DFT results

OH-terminated α-cristobalite SiO2(101) with 4.9 OH nm⁻² as single silanols, reaction O-Si(SiCl3)(OH)2* + H2O → O-Si(OH)3* + SiHCl3 (co-reactant's ligand exchange; following O-H* + Si2Cl6 → O-Si(SiCl3)Cl2* + HCl and then O-Si(SiCl3)Cl2* + H2O → O-Si(SiCl3)Cl(OH)* + HCl and then O-Si(SiCl3)Cl(OH)* + H2O → O-Si(SiCl3)(OH)2* + HCl; the grafted Si is bonded to one O of the surface; SiCl3 = trichlorosilyl), 1.63 nm² cell / r²SCAN+rVV10 / length of the new Si-O bond in the product 1.61 Å